{"compound": "Hf2Ta2NbC5", "space_group": "R-3m, rhombohedral", "system": "biaxially strained by +1% in the (0001) plane", "method": "SevenNet-l3i5 (machine-learned potential)", "energy relative to the unstrained cell [meV/atom]": 3.560, "mean in-plane stress, positive in tension [GPa]": 4.794}
{"compound": "Mn2Fe2Co", "space_group": "Cm, monoclinic", "system": "under biaxial strain of +3.6% in the (001) plane, other dimensions fixed", "method": "MEAM (force field)", "energy relative to the unstrained cell [meV/atom]": 31.59, "mean in-plane stress, positive in tension [GPa]": 10.84}